Calculated properties

- spinel ZnGa2O4 (Fd-3m), (310) surface: r2SCAN (remark: may be polar) E_surf 1.6 J m⁻²
- G-phase Ti6Co7Al16, (311) surface: r2SCAN E_surf 2.2 J m⁻²
- CsCa3Ir (P21/c, #14), (100) surface: r2SCAN E_surf 0.1 J m⁻²
- Zr15Ag2Hg2Sn (P42/m, #84), (201) surface: r2SCAN+rVV10 E_surf 2.1 J m⁻²
- BiAsO3 (P212121, #19), (001) surface: r2SCAN E_surf 0.4 J m⁻²
- As15Te2S16Br15 (P1, #1), (10-1) surface: r2SCAN+rVV10 (remark: may be polar) E_surf 0.2 J m⁻²
- NdRuSi2 (P21/m), (010) surface: r2SCAN E_surf 1.6 J m⁻²
- Co4Si (P-1, #2), (100) surface: r2SCAN E_surf 2.1 J m⁻²
- CsYSe2 (R-3m, #166), (10-11) surface: r2SCAN+rVV10 E_surf 0.6 J m⁻²
- Y2Cu2O5 (Pna21, #33), (110) surface: r2SCAN E_surf 1.1 J m⁻²
- Al2V4O9 (P-3c1, #165), (01-11) surface: r2SCAN E_surf 1.7 J m⁻²
- BaIr2GaAl (P4/nmm, #129), (001) surface: r2SCAN+rVV10 E_surf 0.3 J m⁻²